* monoclinic HfO2 (P21/c), interstitial Rh, net spin 1 μB at charge 0 and 0 μB at charge -1: r²SCAN (remark: one charge is never the lowest (negative U)) mass-weighted displacement ΔQ between the charge states (0/-1) 8.62 amu^½ Å, largest displacement of an atom between the charge states (0/-1) 0.74 Å